Simulation summary

[HSE06] 4H-SiC, Cl_i defect, polytype 4H, total charge Q = +1: on-site force constant of Cl (softest direction) = 5.8 eV/Å², on-site force constant of Cl (intermediate direction) = 19.5 eV/Å², on-site force constant of Cl (stiffest direction) = 53.4 eV/Å²
[r2SCAN] GaAs, Cl_i defect, charge state +1 (remark: rough, as an atom is too loosely held to be harmonic): on-site force constant of Cl (softest direction) = 0.8 eV/Å², on-site force constant of Cl (intermediate direction) = 5.5 eV/Å², on-site force constant of Cl (stiffest direction) = 17.7 eV/Å²